Crystal; Space group; System; experiment; Method; Result
platinum digermanide (PtGe2); Pnnm, No. 58; (0 1 0) slab, 6.3 Å thick; -; rSCAN; work function 4.78 eV
YSc3AlN5; Cm, No. 8; neutral scandium vacancy (V_Sc) (site 3 of 3), simulation box of 50 atoms; -; DFT-r2SCAN; "mean outward shift of the defect site's first shell of neighbours 0.155 Å; largest shift of a host atom 0.231 Å"
Co3NiO6; R3, No. 146; -; -; DFT-PBE; volume 8.8 Å³/atom
wurtzite aluminum nitride; -; (10-10) slab, 13.5 Å thick; AlN (P63mc): ionisation energy = 9.5 eV (air-exposed epitaxial film, unchanged after sputter and anneal, synchrotron ARUPS); PBE0@PBE; ionization energy 7.00 eV
Si3H; -; atomically thin sheet; -; vdW-DF2; electron affinity 3.95 eV
CuCd2GaSe4; I-42m; Pb substituting for Ga, 1 in 4; -; MACE-MPA-0 (machine-learned potential); substitution energy 1.11 eV
Zr2InC MAX phase; P6_3/mmc, No. 194; -; -; DFT-r2SCAN; density of states within about 0.4 eV of the Fermi level 0.280 states/eV per atom
tantalum monoboride (TaB); -; (001)-oriented film, ~8 Å thick, outermost Ta replaced by Mo; -; DFT-PBEsol; density of states within about 0.2 eV of the Fermi level 0.540 states/eV per atom